Computed values

LDA run on HfPbSi4N8 [No. 160] (remark: doubtful: it includes the strain energy of another functional's geometry) finished: alloy formation enthalpy from the R3m parent compounds HfSi2N4 and PbSi2N4 = 51.49 meV atom⁻¹